1. Cu2Co in #189, on the lattice of CoAl2: HSE06 magnetic moment per atom 0.7 Bohr magnetons per atom
2. Zn2AlPN4 in I-4: PBEsol on HSE06 bands+SOC electron mobility (directional average, 300 K) 301.9 cm²/(V s), μe in the basal plane at room temperature 324.3 cm²/(V s), electron mobility along the c axis at room temperature 257.3 cm²/(V s)